Simulation summary

Calculations on Ca3CrZr4As8O32 (space group #121) (element: Cr) with harmonic phonons (r²SCAN, with PBEsol+U's Born charges) yield a 1D u_rms(Cr) at 0 K (r2SCAN) of 0.0509 Å and a 1D u_rms(Cr) at 298 K (r2SCAN) of 0.114 Å.